## ZnAlAsSe (R3m)
r2SCAN's bands and phonons, by Fröhlich's formula results
dimensionless Fröhlich carrier–phonon coupling (greater of αe and αh, r²SCAN phonons): 0.5